DFT results

According to r2SCAN molecular dynamics, the recoil ejection of CuCl from the surface of initially bare Cu(100), then modified (added Cl: 1.0 per nm²) (kick along the outward normal to the group CuCl as a whole with ligands that it shared with its neighbours, which has 8 Cu-Cu and 3 Cl-Cu bonds to the surface and whose Cu lies 1.67 Å below the highest atom, 1.01 nm² cell at 0 K, one trajectory after a recoil of 5.193 eV) has a peak force opposing CuCl ejection of 2.07 eV/Å, an outward normal displacement Δz of CuCl at the force maximum of 0.690 Å, an outgoing polar angle θ_out of CuCl at the point of escape of 12 °, a lateral center-of-mass kinetic energy of CuCl upon detachment from the surface of 0.01 eV, a rovibrational kinetic energy of CuCl as it clears the surface of 0.32 eV and a total kinetic energy of the slab atoms at the moment the CuCl comes clear of 0.17 eV.